DFT results

According to DFT-PBEsol, Ga9NAs8 (P31m) (+2.4% biaxial strain in the (10-10) plane) has a strain-induced change in total energy of 11.53 meV per atom and a mean in-plane normal stress in the tension-positive convention of 3.583 GPa.
According to PBEsol+SOC, IrRu (Pm-3m) has a density of states within about 0.2 eV of the Fermi energy of 1.888 states/eV per atom and a maximum site-projected spin moment of 0.042 μ_B.
At the DFT-HSE06 level, Pb2MgSnTe4 (R3m) (+2% biaxial strain in the (11-20) plane) shows a calculated electronic band gap of 0.75 eV.
At the AM05 level, Zn4TeSe3 (Pm-3m) shows a density of states within about 0.2 eV of the Fermi energy of 0.375 states/eV per atom.
According to HISS, Hf3TiSe5Te3 (P3m1) has a calculated electronic band gap of 0.00 eV.
According to DFT-PBEsol, AlAs (aluminum arsenide) has a calculated electronic band gap of 1.34 eV. Experimentally, AlAs (F-43m) has a band gap of 2.2 eV (0 K).
At the DFT-r2SCAN level, In7Al (Fm-3m) (remark: doubtful) shows a density of states within about 0.2 eV of the Fermi energy of 0.446 states/eV per atom.
At the PBEsol+SOC level, LaYAgZn (F-43m) shows an elastic stiffness c44 of 32.36 GPa, a ν (Hill average) of 0.332, a longitudinal wave speed c_L in a polycrystal of 3.703 km s⁻¹, a polycrystalline transverse sound velocity of 1.858 km s⁻¹ and a Debye temperature derived from elastic moduli of 214.1 K.
At the PBEsol+U level, ZnB2O4 (zinc metaborate) (C2/c) shows an atomic volume of 7.6 A^3/atom.
At the HISS level, TiCoSi (P-62m) shows an atomic volume of 12.3 A^3/atom.
According to WC, Ba8Sb3As (Amm2) (remark: doubtful: it includes the strain energy of another functional's geometry) has an enthalpy of mixing ΔH_mix from the I4/mmm end members Ba2As and Ba2Sb of 8.318 meV per atom.
According to DFT-PBEsol, Ga2Al3N5 (R3m) (-2.4% biaxial strain in the (0001) plane) has a lowest optical phonon frequency at Γ (imaginary shown as negative) of 92.28 1/cm, a directionally averaged lattice thermal conductivity κ_L at 300 K of 142.3 W/mK, a lattice thermal conductivity κ_⊥ (normal to c) at 300 K of 173.2 W/mK and an orientation-averaged phonon thermal conductivity at 300 K for isotopically pure material of 153.1 W/mK.